Calculated properties

Calculations on Li<sub>3</sub>AuGa<sub>2</sub> (I4<sub>1</sub>/amd) with r²SCAN yield an unscreened intraband plasma energy of 6.48 eV, a lowest principal unscreened plasma frequency of 5.65 eV, a lowest plasmon energy of 13.51 eV, a plasmonic quality factor −ε<sub>1</sub>/ε<sub>2</sub> at 633 nm of 1.5, a solar absorptance α<sub>s</sub> (opaque) of 26 % and a visible light transmittance of a 10 nm film of 51 %. Calculations on GdCo<sub>2</sub>Si<sub>2</sub> (I4/mmm) with r²SCAN yield an unscreened intraband plasma energy of 3.15 eV, a lowest plasmon energy of 17.89 eV, a plasmonic quality factor −ε<sub>1</sub>/ε<sub>2</sub> at 633 nm of 0.03, a solar absorptance α<sub>s</sub> (opaque) of 47 %, a visible light transmittance of a 10 nm film of 34 % and a width of the energy range where the principal components of Re ε differ in sign of 0.00 eV.